First-principles data

Task: estimate the r²SCAN result for C substituting for O (6-fold site) in BaZrO3 in I4/mcm (16.7% C).
Answer: lattice parameter a 5.912 Å, c lattice constant 8.922 Å, mean dopant-site bond length (CN = 2) 2.326 Å and relative change in volume per atom 4.899 %

Task: estimate the GGA-PBEsol result for a (110)-oriented tetragonal AuPd2Ca3 surface in P4/mmm, No. 123 (9.9 Å film).
Answer: surface energy 0.74 J/m^2

Task: estimate the MS-B86bl result for a (110)-oriented tetragonal In8Au surface in I4/mmm, No. 139 (13.9 Å film) (remark: doubtful: it includes the strain energy of another functional's geometry).
Answer: surface energy 0.28 J/m^2

Task: estimate the PET-OMAD-S (machine-learned potential) result for the neutral V_S defect (site 1 of 4) in orthorhombic ordered TiW0.5Mo0.5S4 in Imm2, No. 44 (24-atom cell, from the pure elements) (remark: doubtful: it includes the strain energy of another functional's geometry).
Answer: formation enthalpy 3.45 eV